Calculated properties

Sr4PBr5 (space group C2/m) by HSE06 => mean atomic volume 36.5 A^3/atom
Mn2CoBi3S6 (space group C2/m) by PET-OMat-S (machine-learned potential) => mean atomic volume 20.7 A^3/atom
LiPrO2 (space group P2_1/c) by PBEsol => mean atomic volume 11.9 A^3/atom
CsNa2CuO2 (space group Fmmm) by PBEsol (remark: doubtful: it relaxed to a cell whose proportions differ from the given one's by over 8%) => mean atomic volume 17.6 A^3/atom
BiTeSe4 (space group P2/m) by LDA => mean atomic volume 26.2 A^3/atom
ordered Mg2Si0.5Ge0.5Se4 (space group F-43m) by HSE06 => mean atomic volume 22.4 A^3/atom
Cr2Al3 (space group P4132) by r²SCAN+rVV10 => mean atomic volume 13.4 A^3/atom
Pt5Al (space group P4/mmm) by MACE-MPA-0 (machine-learned potential) => mean atomic volume 15.2 A^3/atom